Calculations on the reaction O-H* + HfCl4 → O-HfCl3* + HCl at a full inhibitor layer of CF3COOH (bound by CF3COOH + OH* → C2O2F3* + H2O; 3.4 per nm²), less one molecule per cell, on amorphous SiO2 with 4.1 OH per nm² (1.45 nm² cell) with ωB97M-V//r2SCAN+rVV10 (remark: not checked against measurements; one patch of a glass that a learned potential made; the slab has a lower form) yield an apparent activation energy relative to the separated reactants of -0.37 eV, an activation barrier relative to the adsorbed state of 0.68 eV, a change in transition-state energy on inhibition, inhibited minus uninhibited, most favourable site on each surface of 0.35 eV, a reaction energy with the products still adsorbed, referenced to the separated reactants of -0.55 eV and a ΔE_r for non-interacting reactants going to non-interacting products of -0.52 eV.